FeMn$_{2}$GeN (I4/mcm, tetragonal) was studied in PBEsol+DMFT, where its quasiparticle mass enhancement factor m*/m$_{b}$ equals 2.318. Within DD-PBE0, the neutral V$_{H}$ defect (site 2 of 3) in LiH$_{3}$NI (P2$_{1}$, monoclinic) (48-atom host supercell) (remark: doubtful) is found to have a calculated widest gap in the density of states around E$_{F}$ of 4.622 eV.